Calculated properties

Q: What does r2SCAN+U give for LiHg2TiF6 (P-1)?
A: The density is 5.26 g/cc and the energy relative to competing phases is 14 meV atom⁻¹.

Q: What does diffusion Monte Carlo on cohesion (with LDA's fixed nodes) give for ordered Be3As0.5P1.5 (C2)?
A: The DMC atomization energy per atom is 3.58 eV per atom.